Computed values

With transition-state theory on rev-vdW-DF2//r2SCAN+rVV10, we obtain for HfCl4 adsorbed on a full inhibitor layer of butanoic acid (bound by nPrCOOH → C4H7O2* + ½ H2; 6.1 per nm²), less one molecule per cell, on bare copper(111) (1.48 nm² supercell, gas pressure 10 Pa) (remark: not checked against measurements; it binds more strongly between the inhibitors; rates may be too high at low temperature; with estimated vibrations) a log10 of the equilibrium fractional coverage by the intact molecule, ignoring reactions (250 °C) of -10.7.

Calculations on the reaction MoO2(acac)2 → C10H13MoO6* + H* (by C-H scission; MoO2(acac)2 = bis(acetylacetonato)dioxomolybdenum) at a full inhibitor layer of (dimethylamino)trimethylsilane (bound by SiMe3(NMe2) → SiC5H14N* + ½ H2; 2.0 per nm²), less one molecule per cell, on bare tungsten(110) (1.48 nm² periodic slab model) with r2SCAN+rVV10 yield a Bader charge of the reacting W atom at the transition state of 0.29 e, a Bader charge of the reacting C atom at the transition state of -0.18 e and a Bader charge of the reacting H atom at the transition state of -0.13 e.

With transition-state theory on ωB97M-V//r2SCAN+rVV10, we obtain for the reaction O-[C3H9Si]* + HfCl4 → O-HfCl3* + [C3H9Si]Cl at a full inhibitor layer of (dimethylamino)trimethylsilane (bound by SiMe3(NMe2) + H* → SiC3H9* + C2H7N; 3.1 per nm²) on hydroxyl-covered (-111) face of monoclinic-phase HfO2 with 2.3 singly coordinated and 2.3 bridging OH species per nm² (1.31 nm² supercell, gas pressure 10 Pa) (remark: not checked against measurements; a higher saddle may lie on the way; with estimated vibrations) a log10 of the net rate per site in s⁻¹, ignoring competing reactions (150 °C) of -25.0, a log10 of the net rate per site in s⁻¹, ignoring competing reactions (250 °C) of -20.5 and a log10 of the net rate per site in s⁻¹, ignoring competing reactions (350 °C) of -17.4.

With transition-state theory on optB88-vdW//r2SCAN+rVV10, we obtain for tetrakis(dimethylamido)hafnium adsorbed on a full inhibitor layer of p-toluidine (bound by toluidine → C7H8N* + ½ H2; 1.9 per nm²) on bare ruthenium(0001) (1.57 nm² periodic slab model) (remark: not checked against measurements; with estimated vibrations) a Arrhenius activation energy of molecular desorption (250 °C) of 0.90 eV, a log10 of the rate constant of molecular desorption in s⁻¹ (150 °C) of 8.3, a log10 of the rate constant of molecular desorption in s⁻¹ (250 °C) of 10.4 and a log10 of the rate constant of molecular desorption in s⁻¹ (350 °C) of 11.8.

With r2SCAN+rVV10, we obtain for the reaction O-H* + AlH3(NMe3) → O-AlH2(NMe3)* + H2 (AlH3(NMe3) = trihydrido(trimethylamine)aluminium) at a full inhibitor layer of (dimethylamino)trimethylsilane (bound by SiMe3(NMe2) + H* → SiC3H9* + C2H7N; 0.7 per nm²) on amorphous SiO2 with a methylated surface, used as a model of SiOCH, having 2.8 Si-CH3 and 1.4 OH per square nanometer (1.45 nm² periodic slab model) (remark: not checked against measurements; one patch of a glass that a learned potential made; the slab may have a lower form) a transition-state energy (relative to the separated reactants) of 0.86 eV, an activation barrier (from the adsorbed state) of 1.38 eV, a shift of the transition-state energy by the inhibitor (inhibited less uninhibited surface, each at its best site) of 1.16 eV, a reaction energy (from the separated reactants to the adsorbed products) of -0.17 eV and a reaction energy (from the separated reactants to the separated products) of -0.28 eV.

Calculations on the reaction [C4H9S]* + Si2Cl6 → Cl* + [C4H9S]Si(SiCl3)Cl2 at a full inhibitor layer of butanethiol (bound by BuSH → C4H9S* + ½ H2; 5.6 per nm²), less one molecule per cell, on bare TiN(100) (1.78 nm² cell) with r2SCAN+rVV10 (remark: the reference layer relaxed to a lower form) yield a Bader charge of the reacting Ti atom at the transition state of 1.89 e, a Bader charge of the reacting S atom at the transition state of -0.54 e, a Bader charge of the reacting Si atom at the transition state of 2.06 e and a Bader charge of the reacting Cl atom at the transition state of -0.77 e.